Simulation summary

Q: What does HSE06 give for Ti<sub>5</sub>NbIr<sub>6</sub> in Immm?
A: The calculated band-gap energy is 0.0 eV.